[r2SCAN + spin-orbit coupling] MgIn2Te2Se2 (No. 5): intrinsic σ/τ along the most conductive axis at 900 K = 0.00087 ×10¹⁸ per Ω m s, σ/τ (no doping, second principal direction, T = 900 K) = 0.00046 ×10¹⁸ per Ω m s, intrinsic conductivity per relaxation time σ/τ at 900 K along the least conductive axis = 0.00045 ×10¹⁸ per Ω m s
[r2SCAN + spin-orbit coupling] Sr2BiAlS5 (Cmc21): electrical conductivity per relaxation time σ/τ of the undoped material at 900 K = 6.8e-05 ×10¹⁸ per Ω m s